[PBEsol+DMFT] MnSb4Se7 [C2/m], neutral V_Sb (6-fold site), 36-atom host supercell (remark: not the ground state): maximum long-time d-shell magnetic moment in the paramagnetic phase = 4.593 μ_B, largest instantaneous d-shell magnetic moment = 4.641 μ_B